First-principles data

| compound | symmetry | functional | ΔEf [eV/atom] | measured |
|---|---|---|---|---|
| NaBiMo2O8 | I-4 | r2SCAN+rVV10 | -2.08 | - |
| Cs2NaLaBr6 (cesium sodium lanthanum bromide) | I4/m, #87 | HSEsol | -2.04 | - |
| Zr2MgSi2 | P4/mbm, #127 | r²SCAN | -0.68 | - |
| Au2ThGe2 | C2/m, #12 | r²SCAN | -0.50 | - |
| Cu3Ni7Te2 | P-4m2, #115 | GGA-PBE | -0.04 | - |
| CsTaSe3 | P63mc | r²SCAN | -1.18 | - |
| MnZn2PI3 | Pmm2, #25 | r²SCAN | -0.60 | - |
| V2PbO5 | Pmmn, #59 | r2SCAN+rVV10 | -2.38 | - |
| FeHPO4 | P21, #4 | r2SCAN+U+rVV10 | -1.94 | - |
| LiNa4F5 | Imm2, #44 | r²SCAN | -2.97 | - |
| ReB4 | P63/mmc | GGA-PBE | -0.19 | - |
| VMgI4 | R-3m, #166 | r2SCAN+rVV10 | -1.03 | - |
| Li2NaN3 | Pmmm, #47 | r²SCAN | -0.26 | - |
| CoAlSi | F-43m | r2SCAN+rVV10 | -0.32 | - |
| MnTe | P4/nmm | HSE | -0.73 | MnTe (NiAs type, P63/mmc): formation enthalpy -111.3 kJ/mol, or -0.5768 eV/atom |
| Tc2CuLaO6 | R32, #155 | r2SCAN+rVV10 | -1.99 | - |